First-principles data

| Compound | Method | Remark | Result |
|---|---|---|---|
| loss of a C atom from CCCHCC* to the Al/Ru-terminated RuAl(110) surface, leaving CCHCC* + C* | rev-vdW-DF2 | - | breaking C–C bond length in the transition state 2.15 Å; ν_imag of the transition state (magnitude, slab frozen) 317 cm-1; net Bader charge of the adsorbate at the transition state -2.81 e; ZPE correction to Ea,fwd -0.06 eV |
| reaction CHC* → CH* + C* on Al-terminated D023-ZrAl3(110) | rev-vdW-DF2 | the saddle has no imaginary mode on a rigid slab | breaking C–C bond length in the transition state 2.40 Å; net Bader charge of the adsorbate at the transition state -3.52 e; ZPE correction to Ea,fwd -0.05 eV |